First-principles data

We ran r²SCAN on the (100) facet of CeCoSb2 (P4/nmm, No. 129) (6.5 Å thick) (remark: doubtful: it includes the strain energy of another functional's geometry) and found that its E_surf is 1.07 J m⁻².

We ran r2SCAN+SOC on the (100) facet of V9W (P2_1/m, No. 11) (14.0 Å thick) (remark: doubtful: it includes the strain energy of another functional's geometry) and found that its E_surf is 3.12 J m⁻².